At the r2SCAN level, the (001) surface of Sc3SiS2 (Immm) shows an adsorption energy of whole NH3 in r2SCAN of -0.95 eV.
According to r2SCAN, the (110) face of TiNb2O6 (P42/mnm) has an adsorption energy of whole NH3 in r2SCAN of -1.19 eV.